First-principles data

hydroxylated m-HfO$_{2}$(001) at a bridging OH coverage of 7.6 nm⁻², C atom (in C8H25HfN4; bonded to 3 H and N; C-N 1.45 Å; one of 6 alike) of reacted Hf(NMe2)4 (turned into C8H25HfN4 (with H from the slab, on Hf and O)), 0.95 nm⁻² coverage by PBEsol ΔSCF on r2SCAN+rVV10 geometries (remark: its lab check passed, but had no case like this; other products may be lower) -> BE(C 1s) relative to E$_{vac}$ of the surface prior to adsorption (single-line experimental calibration) 290.97 eV
quartz (SiO$_{2}$) [P3$_{2}$21, #154], H interstitial complexed with the F interstitial, charge -1, spin 1/2, about C1 symmetry, nucleus: O with 2 Si at 1.60 to 1.62 Å, 2.57 Å from the atom with the most spin, the higher in isotropic coupling's size of 2 such by r2SCAN on HSE06 geometries (remark: this charge is never the stable one; in a test radical the isotropic part was over 25% off the all-electron value) -> ¹⁷O Fermi contact term -7.17 MHz, oxygen-17 anisotropic hyperfine constant b, defined by A∥ = a + 2b -2.83 MHz
Si, C–vacancy pair, spin-polarized, total moment 0 μB at charge state 0 and 1 μB at charge state -1 by HSE (remark: the spin is unsure; may be a broken-symmetry spin state) -> (0/-1) thermodynamic transition level above the valence band edge 0.61 eV, (0/-1) thermodynamic transition level below the conduction band edge 0.53 eV
amorphous Al2O3 with 7.2 OH per nm², reaction Si(nBu)(OH)3 → C4H11O3Si* + H* (by O-H scission; Si(nBu)(OH)3 = butyltrihydroxysilane), 1.11 nm² cell, gas at 10 Pa by transition-state theory on r2SCAN+rVV10 (remark: this method missed its lab check on sticking probabilities; crowded by its periodic images; one patch of a glass that a learned potential made; the product can fall back, so it assumes a further step that takes 1 s; the slab has a lower form) -> base-10 logarithm of the per-site net rate in s⁻¹ at 150 °C, assuming no competing reactions -5.3, base-10 logarithm of the per-site net rate in s⁻¹ at 250 °C, assuming no competing reactions -4.3, base-10 logarithm of the per-site net rate in s⁻¹ at 350 °C, assuming no competing reactions -4.7, base-10 logarithm of the per-site net rate in s⁻¹ at 450 °C, assuming no competing reactions -6.3
one Ti atom on free-standing monolayer 1T-HfS2 with two S vacancies, one in each face and as close as they can be by HSE06+rVV10 on r2SCAN+rVV10 geometries (remark: the same calculation in r2SCAN+rVV10 missed its lab check) -> E$_{ads}$ at the most favorable site, referenced to the isolated atom, positive for binding 4.49 eV, relative energy of the deepest site (zero: adatom on pristine sheet) -0.70 eV
a-InGaZnO$_{4}$ obtained at a quenching rate of 270 K ps⁻¹, Ga atom (bonded to 5 O; 3.39 Å from the defect) at interstitial H (charge -1; as H on metal; nearest metals Ga at 1.6 Å, Zn at 2.3 Å, Zn at 2.5 Å, In at 3.1 Å and Ga at 3.1 Å) by r²SCAN (remark: such values missed their lab check; a learned potential made the glass; usually not the lowest form at this charge) -> C_Q(⁷¹Ga) -17.1 MHz, asymmetry η$_{Q}$ of the quadrupole coupling tensor 0.65
gaseous CHFBr2, name: dibromofluoromethane by ωB97M-V//ωB97X-D3(BJ) -> vertical IE 10.70 eV
β-Si$_{3}$N$_{4}$(0001) termination carrying 6.0 NH$_{2}$ + 6.0 NH per nm², surface N atom (bonded to H and Si, and to Si of the adsorbate; donating an H bond to N; level with the adsorbate-free surface's top heavy atom) beside the adsorbed product of the step N-H* + Si(nPr)Cl3 → N-Si(nPr)Cl2* + HCl, 0.67 nm⁻² coverage by PBEsol ΔSCF on r2SCAN+rVV10 geometries (remark: its lab check passed, but had no case like this; the product may have lower forms) -> BE(N 1s) relative to E$_{vac}$ of the surface prior to adsorption (single-line experimental calibration) 401.60 eV, ΔE$_{B}$(N 1s) relative to the substrate line 1.05 eV